Compound & Case & Method & Remark & E$_m$ of the Ag–vacancy complex on Cu sites, ∥ [$\bar{1}$01] [eV] & E$_m$ of the Ag–vacancy complex on Cu sites, ∥ [1$\bar{2}$1] [eV] \\
\hline
silver diffusion along the CSL heterointerface of Cu(111) and N-terminated TaN(0001) in the WC structure & 4:3 coincidence cell, rotation angle 30°, TaN strained by -0.6% and -0.6% & PBEsol & the same calculation in r2SCAN missed its lab check; an idealized interface & 0.99 & 0.99 \\